Calculations on ScIn<sub>2</sub>AlO<sub>6</sub> (R3) with SevenNet-l3i5 (machine-learned potential) yield a shear modulus (Hill average) of 73.64 GPa, a Young's modulus (Hill average) of 192.9 GPa, an elastic constant C11 of 295.6 GPa, an elastic constant C12 of 143.1 GPa, an elastic constant C13 of 105.8 GPa and an elastic constant C33 of 239.2 GPa. Calculations on GeSi<sub>9</sub>C<sub>4</sub> (Cm) with GFN1-xTB (tight binding) yield a volume of 15.5 Å³ per atom. With GGA-PBEsol, we obtain for Sn<sub>2</sub>C<sub>5</sub>Si (P3m1) a formation energy of 1.09 eV per atom. With PBEsol+D3, we obtain for In2GaSb3 (I-4m2) a lowest optical phonon at the zone centre (negative if imaginary) of 35.00 cm⁻¹. Calculations on AgInTe<sub>2</sub> (I-42d) with GGA-PBE yield a density of 5.660 g/cm³, a mean distance to the nearest neighbour of 2.824 Å, a lattice constant a of 6.568 Å, a lattice constant c of 13.00 Å and a mean distance from the Te site to its 4 nearest neighbours of 2.835 Å. In the lab, it shows a density of 6.12 g/cm³ (chalcopyrite, X-ray) and a = 6.42, c = 12.59 Å (chalcopyrite, 298 K). With GGA-PBEsol, we obtain for ScGaN<sub>2</sub> (R-3m) a formation energy of -1.13 eV per atom. Calculations on Ti<sub>4</sub>CoAlN<sub>2</sub> (P-6m2) (+3% [0001] uniaxial strain) with r²SCAN yield a volume of 12.5 Å³ per atom. Calculations on MgZnSe<sub>2</sub> (R3m) (+1.5% [11-20] uniaxial strain) with GGA-PBEsol yield a volume of 24.3 Å³ per atom. Calculations on a 2D sheet of NbSe<sub>2</sub> with AM05 yield a density of states within about 0.2 eV of the Fermi level of 0.899 states/eV per atom. With GGA-PBEsol, we obtain for Zr2Nb3C2N3 (Cm) (remark: doubtful) a density of states at the Fermi level of 0.337 states/eV per atom. Calculations on Ba2ZrTiO6 (Fm-3m) with GGA-PBE (remark: doubtful: it includes the strain energy of another functional's geometry) yield a formation energy of -3.17 eV per atom. Calculations on ferroelectric LiTaO<sub>3</sub> (R3c) with GGA-PBEsol yield a static dielectric constant of 40.4. In experiments on it, the static permittivity is 47 (LiNbO3 type, single crystal).